DFT results

DFT (PBEsol) predicts that ZnV₄C₃ [#194] has a ΔHf of -0.51 eV/atom.